DFT results

Sr2Pt3Si5 [Ibam] | r²SCAN | total magnetic moment per atom: 0.00 μB/atom